Simulation summary

- the aqueous cleavage of the Si-O bond of SiF3-OGa(OH)2(H2O) (a cluster model of a silicate of Ga) by OH⁻, 3 further explicit waters, etchant at 1 mol/L, associative path: ωB97M-V/SMD//B3LYP-D4 (remark: this method missed its lab check; includes the metal's uptake of water; the metal may hold too few waters; forms with a further bridge, which can be much lower, were left out) Gibbs energy of the reactant complex relative to the separated reactants (25 °C) -67.4 kJ/mol, Gibbs energy of the first transition state relative to the separated reactants (Si-O forms, 25 °C) -53.6 kJ/mol, Gibbs energy of the first intermediate relative to the separated reactants (adduct, 25 °C) -56.9 kJ/mol, Gibbs energy of the second transition state relative to the separated reactants (H transfer, 25 °C) -53.4 kJ/mol, Gibbs energy of the second intermediate relative to the separated reactants (adduct, 25 °C) -72.1 kJ/mol, Gibbs energy of the third transition state relative to the separated reactants (H transfer, 25 °C) -66.4 kJ/mol
- aqueous acid attack by H<sub>3</sub>O⁺ on cluster-modeled SiO<sub>2</sub> (Si(OSiH<sub>3</sub>)F<sub>2</sub>-OSiH<sub>3</sub>) with hydrolytic Si-O bond rupture, 4 additional explicit H₂O, etchant at 1 mol L⁻¹, associative reaction path: LC-ωPBE-D3(BJ)/SMD//B3LYP-D4 (remark: this method missed its lab check; probably too high, as the hydronium must stay beside the bond) Gibbs energy of the reactant complex relative to the separated reactants (25 °C) 31.1 kJ/mol, Gibbs energy of the first transition state relative to the separated reactants (Si-O forms, 25 °C) 64.1 kJ/mol, Gibbs energy of the first intermediate relative to the separated reactants (adduct, 25 °C) 53.4 kJ/mol, Gibbs energy of the second transition state relative to the separated reactants (2 H transfers, 25 °C) 61.0 kJ/mol, Gibbs energy of the second intermediate relative to the separated reactants (adduct, 25 °C) 53.8 kJ/mol, Gibbs energy of the third transition state relative to the separated reactants (Si-O breaks, 25 °C) 66.2 kJ/mol
- reaction GeH<sub>3</sub>-OH + HF + H<sub>3</sub>O⁺ (Ge–O cleavage, aq), extra explicit H2O: 3, etchant: 1 mol/L, preassociated, mechanism: associative: r2SCAN-D4/SMD//B3LYP-D4 (remark: this method missed its lab check) Gibbs energy of the reactant complex relative to the separated reactants (25 °C) 17.0 kJ/mol
- the aqueous cleavage of the Zr-O bond of Zr(OH)F2-OZr(OH)3 (a cluster model of ZrO2) by HF, 3 further explicit waters, etchant at 1 mol/L, a path on which the metal first binds the new group: ωB97M-V/SMD//B3LYP-D4 (remark: this method missed its lab check; includes the metal's uptake of water; the metal may hold too few waters; forms with a further bridge, which can be much lower, were left out) Gibbs energy of the reactant complex relative to the separated reactants (25 °C) -84.7 kJ/mol, Gibbs energy of the first transition state relative to the separated reactants (Zr-F forms and H transfer, 25 °C) -66.9 kJ/mol, Gibbs energy of the first intermediate relative to the separated reactants (with the bond whole and a new group other than water on the metal, 25 °C) -142.5 kJ/mol, Gibbs energy of the second transition state relative to the separated reactants (H transfer, 25 °C) -90.6 kJ/mol, Gibbs energy of the second intermediate relative to the separated reactants (with the bond whole and a new group other than water on the metal, 25 °C) -145.3 kJ/mol, Gibbs energy of the third transition state relative to the separated reactants (Zr-O breaks, 25 °C) -91.9 kJ/mol
- hydrolysis of the Si-N bond of Si(NH<sub>2</sub>)<sub>2</sub>-NH in ring Si(NH<sub>2</sub>)<sub>2</sub>NH(SiH<sub>2</sub>NH)<sub>3</sub>, a cluster model of silicon nitride, in water, neat H₂O, associative path, 3 added explicit H₂O: PBE0-D3(BJ)/SMD//B3LYP-D4 (remark: this method missed its lab check) Gibbs energy of the reactant complex relative to the separated reactants (25 °C) 5.2 kJ/mol, Gibbs energy of the first transition state relative to the separated reactants (Si-O forms, 25 °C) 76.9 kJ/mol, Gibbs energy of the first intermediate relative to the separated reactants (adduct, 25 °C) -6.7 kJ/mol, Gibbs energy of the second transition state relative to the separated reactants (H transfer, 25 °C) 39.6 kJ/mol, Gibbs energy of the second intermediate relative to the separated reactants (adduct, 25 °C) 37.7 kJ/mol, Gibbs energy of the third intermediate relative to the separated reactants (adduct, 25 °C) 20.1 kJ/mol
- Si-O bond-breaking step in the wet etch of Si(CH<sub>3</sub>)(OH)<sub>2</sub>-OSi(OH)<sub>3</sub> (cluster model of an organosilicate low-k dielectric) by aqueous HF<sub>2</sub>⁻ with NH<sub>4</sub>⁺, extra explicit H2O: 3, etchant: 1 mol/L, preassociated, mechanism: associative: LC-ωPBE-D3(BJ)/SMD//B3LYP-D4 (remark: this method missed its lab check) Gibbs energy of the reactant complex relative to the separated reactants (25 °C) 5.1 kJ/mol, Gibbs energy of the first transition state relative to the separated reactants (Si-F forms and 2 H transfers, 25 °C) 57.6 kJ/mol, Gibbs energy of the first intermediate relative to the separated reactants (adduct, 25 °C) 32.4 kJ/mol, Gibbs energy of the second transition state relative to the separated reactants (H transfer, 25 °C) 47.3 kJ/mol, Gibbs energy of the second intermediate relative to the separated reactants (adduct, 25 °C) 41.2 kJ/mol, Gibbs energy of the third transition state relative to the separated reactants (H transfer, 25 °C) 53.4 kJ/mol
- aqueous Si(OH)<sub>2</sub>F-GeH<sub>3</sub> + HF reaction (Si–Ge cleavage, SiGe cluster model), 3 additional explicit H₂O, etchant at 1 mol L⁻¹, associative reaction path: LC-ωPBE-D3(BJ)/SMD//B3LYP-D4 (remark: this method missed its lab check) Gibbs energy of the reactant complex relative to the separated reactants (25 °C) 18.2 kJ/mol, Gibbs energy of the first transition state relative to the separated reactants (Si-F forms and 2 H transfers, 25 °C) 37.5 kJ/mol, Gibbs energy of the first intermediate relative to the separated reactants (adduct, 25 °C) 29.0 kJ/mol, Gibbs energy of the second transition state relative to the separated reactants (Si-Ge breaks, 25 °C) 80.4 kJ/mol, Gibbs energy of the second intermediate relative to the separated reactants (with the bond broken and a new group on the center, 25 °C) 65.8 kJ/mol, Gibbs energy of the product complex relative to the separated reactants (25 °C) -88.2 kJ/mol
- neutral aqueous hydrolysis of Ge(SiH<sub>3</sub>)(OH)F–SiH<sub>3</sub> (a cluster mimicking SiGe) at the Ge–Si bond, neat H₂O, associative path, 3 added explicit H₂O: LC-ωPBE-D3(BJ)/SMD//B3LYP-D4 (remark: this method missed its lab check) Gibbs energy of the reactant complex relative to the separated reactants (25 °C) 15.4 kJ/mol, Gibbs energy of the first intermediate relative to the separated reactants (adduct, 25 °C) 63.4 kJ/mol, Gibbs energy of the second transition state relative to the separated reactants (Ge-Si breaks, 25 °C) 168.2 kJ/mol, Gibbs energy of the second intermediate relative to the separated reactants (with the bond broken and a new group on the center, 25 °C) 162.3 kJ/mol, Gibbs energy of the product complex relative to the separated reactants (25 °C) -5.2 kJ/mol
- the aqueous cleavage of the Ge-Si bond of Ge(OH)F2-SiH3 (a cluster model of SiGe) by water, 3 further explicit waters, in pure water, associative path: r2SCAN-D4/SMD//B3LYP-D4 (remark: this method missed its lab check) Gibbs energy of the reactant complex relative to the separated reactants (25 °C) 9.7 kJ/mol, Gibbs energy of the first transition state relative to the separated reactants (Ge-O forms and H transfer, 25 °C) 41.8 kJ/mol, Gibbs energy of the intermediate relative to the separated reactants (adduct, 25 °C) 10.1 kJ/mol, Gibbs energy of the second transition state relative to the separated reactants (Ge-Si breaks and H transfer, 25 °C) 162.3 kJ/mol, Gibbs energy of the product complex relative to the separated reactants (25 °C) -5.5 kJ/mol
- wet-chemical oxidation of the Si-Si bond in the silicon model cluster SiH<sub>3</sub>-SiH<sub>3</sub> by aqueous H<sub>2</sub>O<sub>2</sub>, single-step oxidation mechanism, +1 explicit H2O, 1 M etchant: ωB97M-V/SMD//B3LYP-D4 (remark: this method missed its lab check) Gibbs energy of the reactant complex relative to the separated reactants (25 °C) 27.5 kJ/mol, Gibbs energy of the transition state relative to the separated reactants (2 Si-O bonds form, Si-Si breaks and O-O breaks, 25 °C) 135.2 kJ/mol, Gibbs energy of the product complex relative to the separated reactants (25 °C) -479.7 kJ/mol
- Si(OH)<sub>3</sub>-NHSiH<sub>3</sub> + H2O reaction in aqueous solution (Si–N cleavage, silicon nitride cluster model), neat H₂O, associative path, 4 added explicit H₂O: r2SCAN-D4/SMD//B3LYP-D4 (remark: this method missed its lab check) Gibbs energy of the reactant complex relative to the separated reactants (25 °C) 6.9 kJ/mol, Gibbs energy of the first transition state relative to the separated reactants (Si-O forms, 25 °C) 68.4 kJ/mol, Gibbs energy of the first intermediate relative to the separated reactants (adduct, 25 °C) 63.4 kJ/mol, Gibbs energy of the second intermediate relative to the separated reactants (adduct, 25 °C) 68.0 kJ/mol, Gibbs energy of the third intermediate relative to the separated reactants (adduct, 25 °C) 21.7 kJ/mol, Gibbs energy of the fourth transition state relative to the separated reactants (Si-N breaks, 25 °C) 24.1 kJ/mol
- Ge-Ge bond oxidation of GeH(GeH<sub>3</sub>)(OH)-GeH<sub>3</sub> (germanium cluster model) by H<sub>2</sub>O<sub>2</sub> with NH<sub>3</sub> in aqueous solution, 1 mol dm⁻³ preassociated etchant, 3 further water molecules treated explicitly, oxidation in one elementary step: ωB97M-V/SMD//B3LYP-D4 (remark: this method missed its lab check) Gibbs energy of the reactant complex relative to the separated reactants (25 °C) 19.4 kJ/mol, Gibbs energy of the transition state relative to the separated reactants (2 Ge-O bonds form, Ge-Ge breaks, O-O breaks and H transfer, 25 °C) 113.6 kJ/mol, Gibbs energy of the product complex relative to the separated reactants (25 °C) -347.7 kJ/mol
- the aqueous cleavage of the Ge-Ge bond of Ge(OGeH3)(GeH3)2-GeH3 (a cluster model of germanium under its native oxide) by HF, 3 further explicit waters, etchant at 1 mol/L, direct path with no adduct: ωB97M-V/C-PCM//B3LYP-D4 (remark: this method missed its lab check) Gibbs energy of the reactant complex relative to the separated reactants (25 °C) 28.8 kJ/mol, Gibbs energy of the first transition state relative to the separated reactants (Ge-F forms, Ge-Ge breaks and H transfer, 25 °C) 159.5 kJ/mol, Gibbs energy of the intermediate relative to the separated reactants (with the bond broken and a new group on the center, 25 °C) 143.0 kJ/mol, Gibbs energy of the product complex relative to the separated reactants (25 °C) 18.6 kJ/mol
- the aqueous cleavage of the Mo-O bond of MoO2(OH)-OMoO2OH (a cluster model of MoO3) by HF2⁻ with NH4⁺, 3 further explicit waters, etchant at 1 mol/L, its parts already together, a path on which the metal first binds the new group: ωB97M-V/C-PCM//B3LYP-D4 (remark: this method missed its lab check; includes the metal's uptake of water; the metal may hold too few waters; forms with a further bridge, which can be much lower, were left out) Gibbs energy of the reactant complex relative to the separated reactants (25 °C) -15.1 kJ/mol, Gibbs energy of the intermediate relative to the separated reactants (with the bond whole and a new group other than water on the metal, 25 °C) -58.0 kJ/mol, Gibbs energy of the product complex relative to the separated reactants (25 °C) -20.9 kJ/mol
- aqueous cleavage of the Ge-H bond of Ge(GeH3)3-H (a cluster model of germanium) by acid hydrolysis with H3O⁺, microsolvated by 3 additional H2O, c(etchant) = 1 mol/L, direct path without an adduct: LC-ωPBE-D3(BJ)/SMD//B3LYP-D4 (remark: this method missed its lab check) Gibbs energy of the reactant complex relative to the separated reactants (25 °C) 33.1 kJ/mol, Gibbs energy of the transition state relative to the separated reactants (Ge-O forms, Ge-H breaks and 2 H transfers, 25 °C) 149.6 kJ/mol, Gibbs energy of the product complex relative to the separated reactants (25 °C) 34.9 kJ/mol
- aqueous Si(OSiH<sub>3</sub>)F<sub>2</sub>-OSiH<sub>3</sub> + H<sub>3</sub>PO<sub>4</sub> reaction (Si–O cleavage, SiO<sub>2</sub> cluster model), etchant at 1 mol/L, no additional explicit waters, associative path: r2SCAN-D4/SMD//B3LYP-D4 (remark: this method missed its lab check) Gibbs energy of the reactant complex relative to the separated reactants (25 °C) 24.7 kJ/mol, Gibbs energy of the first transition state relative to the separated reactants (Si-O forms, 25 °C) 42.9 kJ/mol, Gibbs energy of the intermediate relative to the separated reactants (adduct, 25 °C) 33.7 kJ/mol, Gibbs energy of the second transition state relative to the separated reactants (Si-O breaks and H transfer, 25 °C) 55.0 kJ/mol, Gibbs energy of the product complex relative to the separated reactants (25 °C) 37.6 kJ/mol
- the aqueous cleavage of the Si-O bond of Si(OH)3-OH by OH⁻, 4 further explicit waters, etchant at 1 mol/L, associative path: PBE0-D3(BJ)/SMD//B3LYP-D4 (remark: this method missed its lab check) Gibbs energy of the reactant complex relative to the separated reactants (25 °C) -11.9 kJ/mol, Gibbs energy of the first transition state relative to the separated reactants (Si-O forms, 25 °C) 42.2 kJ/mol, Gibbs energy of the intermediate relative to the separated reactants (adduct, 25 °C) 16.2 kJ/mol, Gibbs energy of the second transition state relative to the separated reactants (Si-O breaks, 25 °C) 40.1 kJ/mol, Gibbs energy of the product complex relative to the separated reactants (25 °C) -12.4 kJ/mol
- HF/H<sub>3</sub>PO<sub>4</sub>-mediated aqueous cleavage of the B-O bond, borosilicate glass cluster model BF<sub>2</sub>-OSi(OH)<sub>3</sub>, extra explicit H2O: 3, etchant: 1 mol/L, preassociated, mechanism: associative: ωB97M-V/SMD//B3LYP-D4 (remark: this method missed its lab check) Gibbs energy of the reactant complex relative to the separated reactants (25 °C) 17.3 kJ/mol, Gibbs energy of the first intermediate relative to the separated reactants (adduct, 25 °C) -42.5 kJ/mol, Gibbs energy of the second intermediate relative to the separated reactants (adduct, 25 °C) -26.2 kJ/mol, Gibbs energy of the product complex relative to the separated reactants (25 °C) -32.1 kJ/mol
- the aqueous cleavage of the Ge-O bond of Ge(OH)F2-OSiH3 (a cluster model of SiGe's oxide) by water, 3 further explicit waters, in pure water, associative path: PBE0-D3(BJ)/SMD//B3LYP-D4 (remark: this method missed its lab check) Gibbs energy of the reactant complex relative to the separated reactants (25 °C) 12.2 kJ/mol, Gibbs energy of the first intermediate relative to the separated reactants (adduct, 25 °C) -8.4 kJ/mol, Gibbs energy of the second transition state relative to the separated reactants (Ge-O forms, 25 °C) 11.0 kJ/mol, Gibbs energy of the second intermediate relative to the separated reactants (adduct, 25 °C) 2.2 kJ/mol, Gibbs energy of the third intermediate relative to the separated reactants (adduct, 25 °C) 18.8 kJ/mol, Gibbs energy of the fourth intermediate relative to the separated reactants (adduct, 25 °C) 17.1 kJ/mol
- HF<sub>2</sub>⁻ attack on a Si(OH)<sub>2</sub>F-OSi(OH)<sub>3</sub> cluster representing SiO<sub>2</sub> with Si–O bond rupture in aqueous medium, 6 additional explicit H₂O, etchant at 1 mol L⁻¹, associative reaction path: LC-ωPBE-D3(BJ)/SMD//B3LYP-D4 (remark: this method missed its lab check) Gibbs energy of the reactant complex relative to the separated reactants (25 °C) -10.1 kJ/mol, Gibbs energy of the first transition state relative to the separated reactants (Si-F forms and H transfer, 25 °C) 33.5 kJ/mol, Gibbs energy of the intermediate relative to the separated reactants (adduct, 25 °C) 0.1 kJ/mol, Gibbs energy of the second transition state relative to the separated reactants (Si-O breaks and H transfer, 25 °C) 30.2 kJ/mol, Gibbs energy of the product complex relative to the separated reactants (25 °C) -13.1 kJ/mol
- aqueous-phase reaction of H3PO4, aided by H3O⁺, with the silicon nitride model compound Si(OH)3-NHSi(OH)3 to break the Si–N bond, associative mechanism, 3 additional explicit waters, preformed etchant complex at 1 mol/L: r2SCAN-D4/SMD//B3LYP-D4 (remark: this method missed its lab check) Gibbs energy of the reactant complex relative to the separated reactants (25 °C) 7.5 kJ/mol, Gibbs energy of the first transition state relative to the separated reactants (Si-O forms, 25 °C) 40.8 kJ/mol, Gibbs energy of the intermediate relative to the separated reactants (adduct, 25 °C) -1.8 kJ/mol, Gibbs energy of the second transition state relative to the separated reactants (Si-N breaks, 25 °C) 11.9 kJ/mol, Gibbs energy of the product complex relative to the separated reactants (25 °C) -61.9 kJ/mol
- the aqueous cleavage of the Ge-Ge bond of GeH(GeH3)2-GeH3 (a cluster model of germanium) by OH⁻ with N(CH3)4⁺, 3 further explicit waters, etchant at 1 mol/L, its parts already together, direct path with no adduct: ωB97M-V/SMD//B3LYP-D4 (remark: this method missed its lab check) Gibbs energy of the reactant complex relative to the separated reactants (25 °C) 25.7 kJ/mol, Gibbs energy of the intermediate relative to the separated reactants (with the bond broken and a new group on the center, 25 °C) 76.0 kJ/mol, Gibbs energy of the second transition state relative to the separated reactants (H transfer, 25 °C) 103.8 kJ/mol, Gibbs energy of the product complex relative to the separated reactants (25 °C) 40.0 kJ/mol
- aqueous cleavage of the Si-H bond of SiH(CH3)2-H (a cluster model of hydrogen-rich SiC or SiCO) by HF, microsolvated by 3 additional H2O, c(etchant) = 1 mol/L, direct path without an adduct: ωB97M-V/C-PCM//B3LYP-D4 (remark: this method missed its lab check) Gibbs energy of the reactant complex relative to the separated reactants (25 °C) 39.1 kJ/mol, Gibbs energy of the transition state relative to the separated reactants (Si-F forms, Si-H breaks and 4 H transfers, 25 °C) 116.2 kJ/mol, Gibbs energy of the product complex relative to the separated reactants (25 °C) -59.1 kJ/mol
- the aqueous cleavage of the Si-O bond of Si(CH3)2-O in the ring Si(CH3)2O(SiH2O)2 (a cluster model of a low-k organosilicate) by H3PO4, 3 further explicit waters, etchant at 1 mol/L, direct path with no adduct: PBE0-D3(BJ)/SMD//B3LYP-D4 (remark: this method missed its lab check) Gibbs energy of the reactant complex relative to the separated reactants (25 °C) 27.2 kJ/mol, Gibbs energy of the transition state relative to the separated reactants (Si-O forms, Si-O breaks and 3 H transfers, 25 °C) 98.2 kJ/mol, Gibbs energy of the product complex relative to the separated reactants (25 °C) -0.3 kJ/mol
- aqueous oxidation of the Si-H bond of an edge SiH-H group on an H-capped ten-atom silicon cage modelling the Si(100) face, by H<sub>2</sub>O<sub>2</sub> with NH<sub>3</sub>, nonconcerted oxidation, 3 additional explicit H₂O, 1 M preformed etchant complex: ωB97M-V/C-PCM//B3LYP-D4 (remark: this method missed its lab check) Gibbs energy of the reactant complex relative to the separated reactants (25 °C) 40.3 kJ/mol, Gibbs energy of the first transition state relative to the separated reactants (Si-O forms, 25 °C) 74.6 kJ/mol, Gibbs energy of the intermediate relative to the separated reactants (adduct, 25 °C) 53.8 kJ/mol, Gibbs energy of the product complex relative to the separated reactants (25 °C) -379.3 kJ/mol
- Si–Si bond cleavage in the SiGe cluster model Si(OH)<sub>3</sub>-Si(SiH<sub>3</sub>)<sub>2</sub>GeH<sub>3</sub> by HF<sub>2</sub>⁻ in aqueous solution, 3 additional explicit H₂O, etchant at 1 mol L⁻¹, associative reaction path: ωB97M-V/SMD//B3LYP-D4 (remark: this method missed its lab check) Gibbs energy of the reactant complex relative to the separated reactants (25 °C) 5.9 kJ/mol, Gibbs energy of the first transition state relative to the separated reactants (Si-F forms and H transfer, 25 °C) 34.2 kJ/mol, Gibbs energy of the first intermediate relative to the separated reactants (adduct, 25 °C) 23.1 kJ/mol, Gibbs energy of the second transition state relative to the separated reactants (Si-Si breaks, 25 °C) 30.5 kJ/mol, Gibbs energy of the second intermediate relative to the separated reactants (with the bond broken and a new group on the center, 25 °C) 1.8 kJ/mol, Gibbs energy of the third transition state relative to the separated reactants (H transfer, 25 °C) 15.0 kJ/mol
- the aqueous cleavage of the Si-C bond of SiF3-CH=CH2 (a cluster model of a low-k film, as made or after a plasma) by OH⁻, 3 further explicit waters, etchant at 1 mol/L, associative path: ωB97M-V/C-PCM//B3LYP-D4 (remark: this method missed its lab check) Gibbs energy of the reactant complex relative to the separated reactants (25 °C) 42.7 kJ/mol, Gibbs energy of the first intermediate relative to the separated reactants (adduct, 25 °C) -62.1 kJ/mol, Gibbs energy of the second transition state relative to the separated reactants (Si-O forms, 25 °C) -25.7 kJ/mol, Gibbs energy of the second intermediate relative to the separated reactants (adduct, 25 °C) -28.5 kJ/mol, Gibbs energy of the third transition state relative to the separated reactants (Si-C breaks and H transfer, 25 °C) 62.1 kJ/mol, Gibbs energy of the product complex relative to the separated reactants (25 °C) -156.5 kJ/mol
- OH⁻-induced Si–Si cleavage of SiH(SiH<sub>3</sub>)<sub>2</sub>-SiH<sub>3</sub> in water (cluster model for Si), etchant at 1 mol/L, no additional explicit waters, associative path: r2SCAN-D4/SMD//B3LYP-D4 (remark: this method missed its lab check; with so few waters the separated reactants lie too high, so the etchant seems too reactive) Gibbs energy of the reactant complex relative to the separated reactants (25 °C) 15.7 kJ/mol, Gibbs energy of the first transition state relative to the separated reactants (Si-O forms, 25 °C) 28.2 kJ/mol, Gibbs energy of the first intermediate relative to the separated reactants (adduct, 25 °C) -22.4 kJ/mol, Gibbs energy of the second transition state relative to the separated reactants (Si-Si breaks, 25 °C) -0.2 kJ/mol, Gibbs energy of the second intermediate relative to the separated reactants (with the bond broken and a new group on the center, 25 °C) -14.5 kJ/mol, Gibbs energy of the third transition state relative to the separated reactants (H transfer, 25 °C) -18.1 kJ/mol
- HF<sub>2</sub>⁻ attack on a Si(OSiH<sub>3</sub>)F<sub>2</sub>-OSiH<sub>3</sub> cluster representing SiO<sub>2</sub> with Si–O bond rupture in aqueous medium, etchant at 1 mol/L, no additional explicit waters, associative path: ωB97M-V/C-PCM//B3LYP-D4 (remark: this method missed its lab check; with so few waters the separated reactants lie too high, so the etchant seems too reactive) Gibbs energy of the reactant complex relative to the separated reactants (25 °C) 10.1 kJ/mol, Gibbs energy of the first transition state relative to the separated reactants (Si-F forms, 25 °C) 11.0 kJ/mol, Gibbs energy of the first intermediate relative to the separated reactants (adduct, 25 °C) -10.0 kJ/mol, Gibbs energy of the second transition state relative to the separated reactants (Si-F forms and H transfer, 25 °C) 59.5 kJ/mol, Gibbs energy of the second intermediate relative to the separated reactants (adduct, 25 °C) -3.4 kJ/mol, Gibbs energy of the third intermediate relative to the separated reactants (adduct, 25 °C) -6.9 kJ/mol
- the aqueous cleavage of the Zr-O bond of ZrF3-OZr(OH)3 (a cluster model of ZrO2) by OH⁻, 3 further explicit waters, etchant at 1 mol/L, hydrolysis: PBE0-D3(BJ)/SMD//B3LYP-D4 (remark: this method missed its lab check; includes the metal's uptake of water; the metal may hold too few waters; forms with a further bridge, which can be much lower, were left out) Gibbs energy of the reactant complex relative to the separated reactants (25 °C) -131.7 kJ/mol, Gibbs energy of the transition state relative to the separated reactants (Zr-O breaks, 25 °C) -75.2 kJ/mol
- OH⁻-induced Si–Si cleavage of Si(SiH<sub>3</sub>)F<sub>2</sub>-SiH<sub>3</sub> in water (cluster model for Si), etchant at 1 mol/L, no additional explicit waters, associative path: ωB97M-V/SMD//B3LYP-D4 (remark: this method missed its lab check; with so few waters the separated reactants lie too high, so the etchant seems too reactive) Gibbs energy of the reactant complex relative to the separated reactants (25 °C) 17.0 kJ/mol, Gibbs energy of the first intermediate relative to the separated reactants (adduct, 25 °C) -110.7 kJ/mol, Gibbs energy of the second transition state relative to the separated reactants (Si-Si breaks, 25 °C) -76.5 kJ/mol, Gibbs energy of the second intermediate relative to the separated reactants (with the bond broken and a new group on the center, 25 °C) -88.6 kJ/mol, Gibbs energy of the product complex relative to the separated reactants (25 °C) -187.6 kJ/mol
- Si–N bond-breaking step in the wet etching of SiCN (modeled by the Si(CH<sub>3</sub>)(NH<sub>2</sub>)<sub>2</sub>-NHSiH<sub>3</sub> cluster) by aqueous HF with H<sub>3</sub>PO<sub>4</sub>, extra explicit H2O: 3, etchant: 1 mol/L, preassociated, mechanism: associative: ωB97M-V/C-PCM//B3LYP-D4 (remark: this method missed its lab check) Gibbs energy of the reactant complex relative to the separated reactants (25 °C) 3.0 kJ/mol, Gibbs energy of the first transition state relative to the separated reactants (Si-F forms, 25 °C) 18.5 kJ/mol, Gibbs energy of the first intermediate relative to the separated reactants (adduct, 25 °C) -48.5 kJ/mol, Gibbs energy of the second intermediate relative to the separated reactants (adduct, 25 °C) -10.9 kJ/mol, Gibbs energy of the third transition state relative to the separated reactants (Si-O forms and H transfer, 25 °C) 2.5 kJ/mol, Gibbs energy of the third intermediate relative to the separated reactants (adduct, 25 °C) -72.8 kJ/mol